{"formula": "SiO2(101) (α-cristobalite, 4.9 NH2/nm²)", "case": "reaction N-H* + Si2Cl6 → N-Si(SiCl3)Cl2* + HCl (first ligand exchange; SiCl3 = trichlorosilyl), 1.63 nm² surface cell", "xc": "rev-vdW-DF2//r2SCAN+rVV10", "remark": "not checked against measurements; the surface is metastable, as it has a lower form", "precursor-state adsorption energy before reaction (negative = bound) [eV]": -0.79, "overall reaction energy, from separated reactants to separated products [eV]": -0.14, "reaction energy from separated reactants to separated products, best site found [eV]": -0.28, "energy of reaction from isolated reactants to adsorbed products, before any product desorbs [eV]": -0.62, "E_des (product) [eV]": 0.48}